Simulation summary

We ran r2SCAN+rVV10 on Hf4Cd2N (Fd-3m) and found that its volume is 18 Å³/atom.